We ran rev-vdW-DF2 on TiCp adsorbed on N/Ti-terminated TiN(100) and found that its shortest Ti-N distance (adsorbate Ti, surface N) is 1.92 Å, its d_min(Ti_ads-Ti_surf) is 2.98 Å, its largest Ti-C bond length inside the adsorbate is 2.40 Å and its d_max(C-C) within the adsorbate is 1.43 Å.